DFT results

[r2SCAN+rVV10] monoclinic Ag2SiS3 (10-1)/hexagonal Al5C3N (0001): W_sep = 0.41 J m⁻², minimum atom–atom distance between film and substrate = 2.31 Å, potential step due to the interface dipole = 0.24 eV